First-principles data

Formula  System  Theory  Remark  Wall energy (negative if stripes are preferred) [meV/Å]  Peak polar displacement between the walls as a share of the uniform layer's
an uncharged 180° domain wall in an SnS-type monolayer of PbGeSe2 (Ge and Se above, Pb and Se below)  started on a row with a lower metal, two walls per 6 cells  r2SCAN+rVV10  not checked against measurements; the wall may be at a saddle, and functionals differ widely  61.35  1.04
uncharged 180° domain wall in the SnS-prototype GeSe monolayer  at +4% strain along the armchair axis with the other axis held, started between two rows, two walls per 6 cells  DFT-LDA  not checked against measurements; the wall may be at a saddle, and functionals differ widely  57.02  0.79